DFT results

| compound | symmetry | method | result |
|---|---|---|---|
| C₁₄H₁₃BrN₂OS | P1̄ | r2SCAN+rVV10 | minimum H–N interatomic distance 1.02 Å; minimum C–H interatomic distance 1.08 Å; minimum C–O interatomic distance 1.24 Å; minimum C–N interatomic distance 1.33 Å; nearest-neighbour C–C distance 1.36 Å; minimum C–S interatomic distance 1.68 Å |
| NH₃BH₃ | Cmc2₁ | r2SCAN+rVV10 | minimum N–H interatomic distance 1.02 Å; minimum H–B interatomic distance 1.22 Å |